According to rev-vdW-DF2, solid Al(C13H35N3Si3)Cl (C13H35N3Si3 has SMILES C[Si](C)(C)[N-]CCN(CC[N-][Si](C)(C)C)[Si](C)(C)C) (4 formula units per primitive cell of the P21/c molecular crystal) has a ρ_calc of 1.165 g/cc and a unique-axis length of 10.135 Å.
According to transition-state theory on ωB97M(2)//PBE0-D3(BJ), the gas-phase reaction GeMe3(O2CH) → GeHMe3 + CO2 (remark: not checked against measurements) has a log10 k∞ (s⁻¹) at 200 °C of -9.7, a log10 k∞ (s⁻¹) at 300 °C of -5.7 and a log10 k∞ (s⁻¹) at 400 °C of -2.9.
According to r2SCAN+rVV10//rev-vdW-DF2, cyclo[C(CHCH)CHCHCHCH] adsorbed on Rh(111) (remark: the same calculation in rev-vdW-DF2 missed its lab check; the slab's lower magnetic state isn't used) has a formation energy (reference species: CH4(g), H2(g)) of 6.14 eV.
According to DD-PBE0 on HSE06 geometries, Vac_Ga in AsGa (charge 0, spin 3/2, about C3v symmetry, nucleus: Ga with 4 As at 2.45 to 2.47 Å, 4.63 Å from the atom with the most spin, mean of 6 alike) has a net unpaired spin inside the atomic Voronoi polyhedron of 0.023 electrons.
At the r2SCAN-D4//ωB97X-D3(BJ) level, the formation of CF2Cl⁻ and neutral CF2Cl by electron attachment to gas-phase CF2ClCF2Cl (parent molecule: 1,2-dichlorotetrafluoroethane) (remark: not checked against measurements) shows a minimum energy thermochemically required for the reaction at 0 K of 1.52 eV.
According to rev-vdW-DF2, CH3CC/W(110) (remark: this method missed its lab check) has a formation energy (reference species: CH4(g), H2(g)) of 1.12 eV.
At the r2SCAN+SOC level, Rh3Y (space group P63/mmc) (cell and coordinates from the r²SCAN meta-GGA) shows a Sharvin conductance per unit area through the (0001) plane of 0.413 ×10¹⁵ S/m², a Sharvin conductance per unit area through the (10-10) plane of 0.571 ×10¹⁵ S/m², a Sharvin conductance per unit area through the (11-20) plane of 0.594 ×10¹⁵ S/m² and a Sharvin conductance per unit area through the (10-11) plane of 0.571 ×10¹⁵ S/m².
At the r2SCAN+rVV10//PBE0-D3(BJ) level, the gas-phase reaction AlCpCl2 → AlCl2 + Cp (remark: not checked against measurements) shows a ΔH_298K of reaction of 321.9 kJ mol⁻¹.
At the r2SCAN+rVV10 level, one H2 molecule in amorphous TiO2 (at one cell's bottleneck, in a ring of 5 Ti and 5 O atoms, centred 1.64 Å from the nearest atom of the undisturbed glass, closest contact H to O 1.85 Å, at the transition state) (remark: a learned potential made the glass; for the intact gas, which may also react with the glass; a lower path may be missing) shows a q_Bader(molecule) of 0.00 e, an intramolecular bond distance of 0.749 Å, a maximum displacement d_max of any glass atom of 0.53 Å and a strain energy of the glass network of 0.58 eV.
At the HSE06 ΔSCF on r2SCAN geometries level, an O atom (neighbours Ga at 1.78 Å (which has 4 O), Ga at 1.81 Å (4 O); 3.04 Å from the defect) at an O vacancy holding one H (charge -1; as H on metal; the missing O was bonded to 3 Ga; nearest metals Ga at 1.1 Å, Ga at 1.6 Å, Ga at 2.5 Å, Ga at 3.1 Å and Ga at 3.4 Å) in amorphous Ga2O3 (a-Ga2O3) (remark: not checked against measurements; a learned potential made the glass; metals trap two of the electrons, and in HSE06 such forms are almost never as stable as charge +1; without the cell's charged background, about 0.2 eV higher per unit of positive charge) shows an O 1s BE shift vs. mean O BE of the defect-free film of -0.91 eV.
At the HSE06 level, Pt_Ga in GaInO4Zn (space group P2/m) (Ga and Zn ordered in rows, charge +2, spin 1/2, about C1 symmetry, nucleus: Ga with 5 O at 1.85 to 2.17 Å, 3.45 Å from the atom with the most spin) (remark: the isotropic part lacks core polarization) shows a ⁶⁹Ga isotropic hyperfine coupling of 22.4 MHz and an anisotropic part (A∥ − a_iso)/2 of the ⁶⁹Ga hyperfine interaction of 7.11 MHz.
According to GGA-PBEsol, polar orthorhombic (Pca21) HfO2 with Mn on 6.25% of the cation sites and compensating vacancies on 3.12% of the O sites (no applied stress, one SQS realization with cell contents Hf30Mn2O62) (remark: not checked against measurements) has a one third of the trace of the optical dielectric tensor of 5.15.
At the GGA-PBEsol level, wurtzite ZnO with Be on 25% of the cation sites ((0001) film at -1% biaxial strain, one quasi-random Zn36Be12O48 cell, single domain) (remark: not checked against measurements) shows an e33 of 0.87 C/m², an e31 of -0.67 C/m², an e15 of -0.47 C/m² and an e31,f of -1.05 C/m².
According to r²SCAN, I on Ir's site in Ir (space group Fm-3m) has a relaxation volume in a 216-site supercell of 8.2 Å³, a nearest defect atom–Ir distance of 2.78 Å and a net atomic charge of the I defect atom from Bader analysis of 0.55 e.
At the LAK on r2SCAN geometries level, a Ga atom (neighbours O at 1.84, 1.88, 1.99, 1.99 and 2.05 Å; nearest metal Ga at 2.78 Å; 4.8 Å from the defect) at an O vacancy (charge +1; the missing O was bonded to 3 Ga; nearest metals Ga at 1.8 Å, Ga at 1.8 Å, Ga at 2.0 Å, Ga at 3.3 Å and Ga at 3.5 Å) in amorphous In-Ga oxide (In:Ga = 1:5) (remark: a learned potential made the glass; this form is never the stable one in HSE06) shows a N_s↑ − N_s↓ in the atom's PAW sphere of 0.002 electrons, a p spin population ρ_p inside the atom's PAW sphere of 0.003 electrons and an atomic d spin population ρ_d within the PAW radius of 0.002 electrons.
At the r2SCAN+rVV10 level, one Mg atom on free-standing graphene with a divacancy whose 4 rim atoms are replaced by N and O in turn (where it lands) (remark: this method missed its lab check) shows a distance of the atom from the monolayer mid-plane of 0.11 Å.
According to r2SCAN on r2SCAN+rVV10 geometries, the 180° domain wall on (010) in polar orthorhombic (Pca21) Hf0.375Zr0.625O2 (with the tetragonal pattern kept and the polar layers in register, one random arrangement of 216 sites) (remark: not checked against measurements) has a wall energy of 328 mJ/m² and a mean barrier for the wall to move one step, held flat (with oxygen staying in its cation tetrahedron) of 35 mJ/m².
At the r²SCAN level, the 11 non-hydroxyl O atoms (those within 4 Å of the defect) at interstitial H (charge -1; as a hydroxyl; nearest metals In at 2.3 Å, Zn at 2.4 Å, Zn at 2.6 Å, In at 2.7 Å and Zn at 2.7 Å) in amorphous In-Zn oxide (In:Zn = 1:3) (remark: not checked against measurements; a learned potential made the glass; it may ionize in a larger cell; metals trap two of the electrons, and in HSE06 such forms are almost never as stable as charge +1; without the cell's charged background, about 0.2 eV higher per unit of positive charge) shows an average initial-state O 1s core-level binding energy shift relative to the same atoms in the defect-free structure of 0.16 eV.
At the r2SCAN on r2SCAN+rVV10 geometries level, a Cl atom (bonded to Nb; Cl-Nb 2.26 Å) of intact adsorbed NbCl5 on silicon (100) surface in the 2×1 reconstruction with one hydrogen atom bonded to each dimer atom (adsorbed at a surface density of 0.85 × 10¹⁴ per cm²) (remark: less sure, as electrons probably drifted into a level that the hole pulls down) shows a Bader charge of Cl with the core hole (hole charge included) of 0.12 e and a number of electrons gained by the adsorbate on core-hole formation from Bader analysis, which overestimates the charge transfer of 0.21.
According to LAK, RuSb (space group Pnma) (remark: not checked against measurements) has a Sharvin conductance per unit area through the (001) plane of 0.538 ×10¹⁵ S/m², a Sharvin conductance per unit area through the (100) plane of 0.529 ×10¹⁵ S/m², a Sharvin conductance per unit area through the (010) plane of 0.679 ×10¹⁵ S/m², a Sharvin conductance per unit area through the (110) plane of 0.672 ×10¹⁵ S/m², a Sharvin conductance per unit area through the (101) plane of 0.505 ×10¹⁵ S/m² and a Sharvin conductance per unit area through the (011) plane of 0.688 ×10¹⁵ S/m².
According to r2SCAN+rVV10, wurtzite AlN doped with 16.7% B on the cation sites (uniform switching path through layered-hexagonal, (0001) film, ε_biax = -1%, one quasirandom Al40B8N48 cell) (remark: not checked against measurements) has a ferroelectric switching energy barrier of 402.9 meV per formula unit and an energy of the polarization-reversed state with respect to the starting state, for a fixed dopant arrangement of 1.3 meV per formula unit.
At the rev-vdW-DF2 level, gaseous Ir(C5Me5)(C6H6) (from the crystal with space group P-1, 4 formula units per primitive cell) shows a dipole moment μ of 2.53 D and an average Ir–C bond length of 2.194 Å.
At the HISS level, interstitial oxygen in amorphous indium gallium zinc oxide (In:Ga:Zn = 1:4:1) (at a site where it rests at charge 0 as a peroxide ion, with O bonded to Ga at 1.85 Å, and O bonded to Ga at 1.87 Å, Ga at 2.26 Å) (remark: a learned potential made the glass; not checked against measurements, and a related check on crystals missed; one site in one model; includes a lasting rearrangement of the glass) shows a (0/2−) transition level below the conduction band of 1.86 eV and a (0/2−) transition level above the valence band of 1.89 eV.
According to CCSD(T)//ωB97X-D3(BJ), the gas-phase DEA channel GaCl2(NH3) + e⁻ → GaCl2⁻ + NH3 (remark: not checked against measurements) has a minimum energy thermochemically required for the reaction at 0 K of -2.16 eV.
According to GGA-PBEsol, tetragonal (P42/nmc) ZrO2 with Ge on 6.25% of the cation sites (clamped to the polar phase's (001) plane at +2% biaxial strain, in its own lowest orientation, one quasi-random Zr30Ge2O64 cell) (remark: the same calculation in r2SCAN+rVV10 missed its lab check; the tetragonal cell is distorted, and is tetragonal only on average) has a one third of the trace of the static dielectric tensor at fixed strain of 23.1, a static ε_zz at fixed strain, z along the film normal and the fourfold axis normal to z of 26.4, a smallest principal component of the clamped static dielectric tensor of 18.4, an intermediate principal component of the static permittivity tensor (clamped) of 24.5 and a largest principal static ε_r at constant strain of 26.4.
At the r²SCAN level, CaHg2 (space group P6/mmm) (cell and coordinates from the r²SCAN meta-GGA) shows a Sharvin conductance per unit area through the (0001) plane of 0.486 ×10¹⁵ S/m², a Sharvin conductance per unit area through the (10-10) plane of 0.432 ×10¹⁵ S/m², a Sharvin conductance per unit area through the (11-20) plane of 0.443 ×10¹⁵ S/m² and a Sharvin conductance per unit area through the (10-11) plane of 0.503 ×10¹⁵ S/m².
At the HISS level, the N_O defect in a-In-Zn-O (In/Zn = 1/1) (remark: a learned potential made the glass; not checked against measurements, and a related check on crystals missed) shows a standard deviation of the (+1/-1) charge transition level over sites of 0.31 eV and a site-to-site standard deviation of the charge transition level ε(+1/-1) relative to the VBM of 0.35 eV.
At the r2SCAN+rVV10 level, a Cl atom (in ClMoO2; bonded to Mo, and to Al of the surface) of reacted MoO2Cl2 (split into ClMoO2 (on Al and N) and Cl (on Al)) on pristine AlN (10-10) facet (adsorbed at a surface density of 1.08 × 10¹⁴ per cm²) (remark: other products may be lower) shows a Cl–Mo bond length of 2.71 Å, an interatomic distance of the Cl-Al bond (adsorbate to substrate) of 2.20 Å and a vertical distance above the highest heavy atom of the adsorbate-free surface of 2.2 Å.
At the transition-state theory on ωB97M(2)//PBE0-D3(BJ) level, the gas-phase reaction GaMe2Cl + NH3 → GaMeCl(NH2) + CH4 (remark: not checked against measurements; the barrier from the reactants' complex may be much higher) shows a log10(k′/s⁻¹), with k′ the pseudo-first-order rate constant at 100 Pa co-reactant and 200 °C of -7.1, a log10(k′/s⁻¹), with k′ the pseudo-first-order rate constant at 100 Pa co-reactant and 300 °C of -5.3 and a log10(k′/s⁻¹), with k′ the pseudo-first-order rate constant at 100 Pa co-reactant and 400 °C of -4.1.
According to r2SCAN+rVV10, the reaction B-N + H2 → B-H + H-N of one molecule with one B-N bond in H-containing amorphous SiBCN (8 at.% H, simulated as Si28B24N54C8H10) (for a typical B–N bond of 1.46 Å, with 2 N and 1 C neighbors on the attacked B and 2 B and 1 Si on the leaving N, whose other bonds make angles of 113° and 137° with this bond) (remark: this method missed its lab check on reaction energies; the glass is a bond-switching model; this glass's gap and easiest reactions may be those of defects) has a G(products) − G(reactants) at 25 °C with each gas at 1 bar of 0.30 eV, a G(products) − G(reactants) at 400 °C with each gas at 1 bar of 0.79 eV and a G(products) − G(reactants) at 900 °C with each gas at 1 bar of 1.45 eV.
At the HSE06 on r2SCAN+rVV10 geometries level, rs-AlN with 12.5 cation% Be and 12.5 cation% Si (no applied stress, one SQS realization with cell contents Al36Be6Si6N48) (remark: this method missed its lab check) shows a computed band-gap energy (counting any defect levels) of 5.18 eV.
At the rev-vdW-DF2 level, the reaction Co(iPr-dad)2* → Co(CH3CH(CH3)NCHCNCH(CH3)CH3)(iPr-dad)* + H* on Si-terminated CoSi2(111) (iPr-dad: 1,4-diisopropyl-1,4-diazabutadiene) (remark: this method missed its lab check) shows an activation energy (E_a) relative to the adsorbed reactant state of 0.79 eV and a transition-state level on the energy profile, with the gas-phase reactant as zero of -0.71 eV.